CuAlTiS4 in Imma, #74 by DFT (r2SCAN) -> formation energy -1.19 eV atom⁻¹
RbBeVSe3 in Cmcm, #63 by DFT (r2SCAN) -> formation energy -1.10 eV atom⁻¹
Nb2Rh5Ga in Pbam by DFT (r2SCAN) -> formation energy -0.65 eV atom⁻¹
Sr2Eu(AsO4)2 in R-3m by DFT (r2SCAN) -> formation energy -2.49 eV atom⁻¹
CsPt(HF2)F4 in C2, #5 by DFT (r2SCAN) -> formation energy -1.96 eV atom⁻¹
C14H22Cl4N2NiO10 in P-1 by r²SCAN+rVV10 -> formation energy -0.55 eV atom⁻¹
SrLaScO4 in I4mm by DFT (r2SCAN) -> formation energy -3.55 eV atom⁻¹
Zr3FeGa3 in C2/m, #12 by DFT (r2SCAN) -> formation energy -0.55 eV atom⁻¹
Sr2PdZn3Sn4 in P-4m2, #115 by DFT (r2SCAN) -> formation energy -0.47 eV atom⁻¹
La5BiSb4 in R-3m, #166 by r²SCAN+rVV10 -> formation energy -1.48 eV atom⁻¹
Tl2TbYS4 in P2/m by r²SCAN+rVV10 -> formation energy -1.74 eV atom⁻¹
Cs2AgPmI6 in P-3m1 by r²SCAN+rVV10 -> formation energy -1.46 eV atom⁻¹